Compound  Symmetry  Case  Functional  Remark  Result
4H-SiC  P63mc  B–F defect pair (B_C–F_i), 4H polytype, charge -1, spin 1/2, on the quasi-cubic site of C, about Cs symmetry, nucleus: C with 4 Si at 1.86 to 1.93 Å, 4.49 Å from the atom with the most spin  r2SCAN on HSE06 geometries  this charge is never the stable one  ∫(ρ↑ − ρ↓) dV over the atom's Voronoi cell 0.015 electrons
diamond cubic Si  Fd-3m  Au on Si's site next to Ga on Si's site, charge +1, spin 1/2, about Cs symmetry, nucleus: Au with 3 Si at 2.42 to 2.44 Å and 1 Ga at 2.64 Å, part of the defect, 2.42 Å from the atom with the most spin  HSE  -  ∫(ρ↑ − ρ↓) dV over the atom's Voronoi cell 0.159 electrons; s-orbital spin population in the atom's PAW sphere -0.004 electrons; Np↑ − Np↓ in the atom's PAW sphere 0.083 electrons; Nd↑ − Nd↓ in the atom's PAW sphere 0.027 electrons
monoclinic HfO2  -  F–In defect pair (FO–InHf), charge +1, spin 1/2, on the O site with 3 Hf at a mean 2.08 Å, about C1 symmetry, nucleus: Hf with 7 O at 2.04 to 2.26 Å, 2.26 Å from the atom with the most spin  DD-PBE0 on HSE06 geometries  -  ∫(ρ↑ − ρ↓) dV over the atom's Voronoi cell -0.011 electrons